rhombohedral Al₂TeSe [R3m, no. 160], two-dimensional structure, 2-layer by LDA+SOC -> calculated Eg 0.95 eV